When CH3CH(CH3)OH* → CH3CH(CH2)OH* + H* on Rh(111) precovered with 1.3 hfac nm⁻² (1.57 nm² cell, hfac: hexafluoroacetylacetonate) is calculated with harmonic transition-state theory on r²SCAN+rVV10//rev-vdW-DF2 (remark: the same calculation in rev-vdW-DF2 missed its lab check on clean surfaces' barriers; any barrier to entering the layer is left out; the slab's lower magnetic state isn't used; may be too fast, as any rise to the separated fragments isn't counted), the log10(reaction probability per collision from the gas) at 300 °C, site blocking by the layer ignored is 0.0. When the reaction Ru(cymene)(tmm)* → Ru(CH2C(CH)CH2)(cymene)* + H* on Ru(0001) precovered with 7.5 NH per nm² (1.59 nm² cell, cymene: p-cymene, tmm: trimethylenemethane) is calculated with harmonic transition-state theory on r²SCAN+rVV10//rev-vdW-DF2 (remark: the same calculation in rev-vdW-DF2 missed its lab check on clean surfaces' barriers; the layer has a lower arrangement that the search missed; any barrier to entering the layer is left out; may be too fast, as any rise to the separated fragments isn't counted), the log10(reaction probability per collision from the gas) at 300 °C, site blocking by the layer ignored is -1.2.